Calculated properties

r²SCAN predicts that a neutral cerium vacancy in CeAgCd2 (Fm-3m) (32-atom supercell, referenced to the pure elements) (remark: doubtful) has a formation energy of 1.1 eV. HSE predicts that bromine at the oxygen position (site 1 of 4) in TaVO5 (Pnma) (1 out of 20) has a computed gap between filled and empty levels of 1.569 eV, a net spin moment of the cell of 1 μB and a largest spin moment on one atom of 0.883 μB. GGA-PBEsol gives bromine at the oxygen position (site 2 of 4) in RbEuS2O8 (C2/c) (1 out of 32) a substitution energy of 1.5 eV. HSE gives Mg substituting for Cd in cubic perovskite CsCdF3 (Pm-3m) (1 in 7) a computed widest gap near the Fermi level of 5.693 eV and a computed gap between filled and empty levels of 5.693 eV. LDA predicts that copper at the zinc position in V2Ir3Zn (P4/mmm) (1 out of 4) has a density of states within about 0.4 eV of the Fermi level of 0.880 states/eV per atom. vdW-DF3-opt1 gives Pt3Cu4Al (R3m) a density of states within about 0.2 eV of the Fermi level of 0.506 states/eV per atom. r²SCAN+SOC predicts that tungsten at the scandium position (next to 3 As, 2 S and 1 Sb) in Sc6SbAs3S2 (P-1) (1 out of 18) has a density of states within about 0.4 eV of the Fermi level of 0.327 states/eV per atom. BEEF-vdW predicts that a neutral germanium vacancy in Cs2GeBr6 (Fm-3m) (36-atom supercell, referenced to the pure elements) (remark: doubtful: it includes the strain energy of another functional's geometry) has a formation energy of 4.9 eV. GGA-PBEsol gives TiVO4 (Pca21) a formation energy of -2.7 eV per atom. r²SCAN gives aluminum at the titanium position in titanium disulfide (TiS2) (I41/amd) (1 out of 8) a computed gap between filled and empty levels of 0.000 eV. r²SCAN gives Ti6In2N (P4/mmm) a density of states within about 0.4 eV of the Fermi level of 1.079 states/eV per atom. vdW-DF2 predicts that the (110) surface of Fe5Al4Si (P4/mmm) (6.0 Å film) has a work function of 5.0 eV. SOGGA predicts that tin at the bismuth position (site 2 of 2) in CaBi2ZrO6 (R3) (1 out of 8) (remark: doubtful: it includes the strain energy of another functional's geometry) has a substitution energy of 0.4 eV. MACE-MPA-0 (machine-learned potential) gives a LaO2(010) slab (Amm2) (film thickness 3.7 Å) a surface energy of 0.7 J/m². r²SCAN+D3(BJ)-ATM predicts that a Sc4AuGa3(110) slab (P4/mmm) (film thickness 4.7 Å) (remark: doubtful: it includes the strain energy of another functional's geometry) has a surface energy of 1.4 J/m². PBEsol+DMFT gives a Mn3Ir(111) slab (Pm-3m) (film thickness 8.2 Å) a largest lasting moment of a d shell in the paramagnet of 1.053 μB, a largest instantaneous moment of a d shell of 2.403 μB and a mass enhancement of the quasiparticles of 1.897. AK13 predicts that ordered Cd0.4Hg0.6S0.4Se0.6 (Cm) has a mean electron effective mass of 0.11 electron masses. GGA-PBEsol predicts that FeTeS (P2/m) has a density of states within about 0.4 eV of the Fermi level of 0.662 states/eV per atom. GGA-PBEsol gives Lu6IrO12 (R-3) an elastic constant C33 of 267.9 GPa, an elastic constant C44 of 80.35 GPa, a highest zone-centre vibration of the computed cell of 695.5 cm⁻¹, a largest spin moment on one atom of 1.275 μB, a Poisson's ratio (Hill average) of 0.307 and a longitudinal speed of sound in a polycrystal of 5.059 km/s. r²SCAN gives a neutral Ta vacancy in Ta2CN (Cmc21) (32-atom cell) a mean outward shift of the defect site's first shell of neighbours of 0.157 Å and a largest shift of a host atom of 0.211 Å. PET-OMat-S (machine-learned potential) gives MgTiCuIn (P4mm) a bulk modulus of 76 GPa. r²SCAN predicts that B2 PtAl has a volume of 14 Å³ per atom. GGA-PBEsol gives a thin (11-20)-oriented layer of SrIrNiZn (thickness ≈ 8 Å, Ru substituted for the outermost Ir) a mean distance to the nearest neighbour of 2.514 Å, a height between the outermost atoms of 6.561 Å and a distance from a replaced site to the nearest atom of the rest of the film of 2.328 Å. r²SCAN+D3(BJ)-ATM predicts that barium at the scandium position in scandium aluminate perovskite (1 out of 8) has a net spin moment of the cell of 1 μB and a largest spin moment on one atom of 0.235 μB.